DFT results

Within HSE12, K on the Sr site in Ba2SrTaO6 (space group P2_1/c) (1/4 substitution) is found to have a density of states within about 0.4 eV of the Fermi energy of 0.376 states/eV per atom.

Within HISS, Ca2Ni3AgSb4 (space group P-4m2) is found to have a density of states within about 0.4 eV of the Fermi energy of 0.337 states/eV per atom.

Within optB88-vdW, Pb substituting for Sb (site 3 of 3) in Pt2SnSb3 (space group Pm) (8.33% Pb) is found to have a density of states within about 0.4 eV of the Fermi energy of 0.301 states/eV per atom.

Within optB88-vdW, a neutral vacancy on the Ge sublattice (site 1 of 2) in Si4CGe3 (space group P-4m2) (64-atom host supercell) is found to have a density of states within about 0.4 eV of the Fermi energy of 0.098 states/eV per atom.

A neutral Sr vacancy in SrAu3Ag2 (space group P6/mmm) (36-atom cell) was studied in SOGGA (remark: doubtful), where its density of states within about 0.4 eV of the Fermi energy equals 0.325 states/eV per atom.

Ni6GeTe2 (space group I4mm) was studied in r2SCAN+SOC, where its density of states within about 0.4 eV of the Fermi energy equals 0.656 states/eV per atom.

Ni5AlIn2 (space group Cmmm) was studied in GGA-PBEsol, where its density of states within about 0.4 eV of the Fermi energy equals 0.565 states/eV per atom and its excess enthalpy over a mechanical mixture of Cmmm Ni5Al3 and Cmmm Ni5In3 equals 26.90 meV per atom.

Within r²SCAN, Ag on the Ni site (5-fold site) in La2PtNi3As4 (space group C222) (1/9 substitution) is found to have a density of states within about 0.4 eV of the Fermi energy of 0.437 states/eV per atom.

Within GGA-PBEsol, In substituting for Pt in L10 CoPt (space group P4/mmm) (12.5% In) is found to have a density of states within about 0.4 eV of the Fermi energy of 1.181 states/eV per atom, a spin polarization around the Fermi energy of -60.08 %, a M_tot per cell of 16.3 Bohr magnetons and a maximum local spin moment of 1.760 Bohr magnetons.

Within r²SCAN, HfZr3W4Ag4 (space group I4mm) is found to have a density of states within about 0.4 eV of the Fermi energy of 0.500 states/eV per atom and an excess enthalpy over a mechanical mixture of P4/nmm HfWAg and P4/nmm ZrWAg of 3.966 meV per atom.

Within r²SCAN, a neutral vacancy on the Mg sublattice in MgRh2Si (space group Fm-3m) (32-atom host supercell) is found to have a density of states within about 0.4 eV of the Fermi energy of 0.227 states/eV per atom.

Within vdW-DF-cx, Re on the Mn site in In2CuMnS4 (space group I-42m) (1/4 substitution) is found to have a density of states within about 0.4 eV of the Fermi energy of 0.361 states/eV per atom, a spin polarization around the Fermi energy of -29.43 %, a M_tot per cell of 13.51 Bohr magnetons and a maximum local spin moment of 4.130 Bohr magnetons.

Within HSE, Ag7CuAu (space group Cm) is found to have a density of states within about 0.4 eV of the Fermi energy of 0.220 states/eV per atom and an excess enthalpy over a mechanical mixture of C2/m Ag7Cu2 and C2/m Ag7Au2 of -3.599 meV per atom.

Within GGA-PBEsol, Ti5Ga3 (space group I4/mcm) is found to have a density of states within about 0.4 eV of the Fermi energy of 1.054 states/eV per atom, a spin polarization around the Fermi energy of -6.53 % and a maximum local spin moment of 0.372 Bohr magnetons.

Within GGA-PBEsol, Y4AsSe3 (space group Cmmm) is found to have a density of states within about 0.4 eV of the Fermi energy of 0.405 states/eV per atom.

A neutral vacancy on the Y sublattice (site 1 of 2) in LaY4Al5 (space group P4/mmm) (40-atom host supercell) was studied in HSE, where its density of states within about 0.4 eV of the Fermi energy equals 0.427 states/eV per atom.